| Crystal | Space group | System | Method | Near-Fermi-level density of states (DOS, window half-width ≈ 0.2 eV) [states/eV per atom] |
|---|---|---|---|---|
| Rh3Al(100) surface | I4/mmm, tetragonal | 3.8 Å thin film | DFT-HSE06 | 0.918 |
| CaPd4Bi2(100) surface | P42/mnm, tetragonal | 8.0 Å thin film | WC | 0.482 |